Simulation summary

When Cs2PbBr6 (Fm-3m, No. 225) is calculated with a search for hops corrected in HSE06 (with a learned potential, which alone relaxed some or all structures), the HSE06 migration energy for vacancy-mediated Br diffusion along the most favorable pathway is 0.924 eV.

We ran a search for hops corrected in HSE06 (with a learned potential, which alone relaxed some or all structures) on AgPbBr3 (R3c) and found that its HSE06 migration energy for vacancy-mediated Br diffusion along the most favorable pathway is 0.081 eV.